{"formula": "α-tungstia", "sg": "No. 129", "case": "Li substitutional on W, 1 in 8", "xc": "MGGAC", "net spin moment of the cell [μB]": 1, "largest spin moment on one atom [μB]": 1.399}
{"formula": "Rh3NiZn4", "sg": "P4/mmm", "case": "Ir substituting for Rh (8-fold site), 1 in 12", "xc": "HSE03", "remark": "doubtful", "density of states within about 0.4 eV of the Fermi level [states/eV per atom]": 0.347}